At the DFT (LDA) level, Tl2SeBr6 (Fm-3m) shows a polycrystalline Poisson's ratio ν (Hill average) of 0.314, a longitudinal sound velocity v$_{l}$ (polycrystalline) of 2.652 km/s, a v$_{t}$ (polycrystal) of 1.381 km/s and a Debye temperature from elastic constants of 150.8 K.